DFT results

BaTiS$_3$ [No. 160] by MACE-MPA-0 (machine-learned potential) → lowest optical phonon at the zone centre (negative if imaginary) 77.40 cm⁻¹
ordered Ga$_{0.5}$Sc$_{0.5}$N [No. 160] by DFT (PBEsol) → lowest optical phonon at the zone centre (negative if imaginary) 124.1 cm⁻¹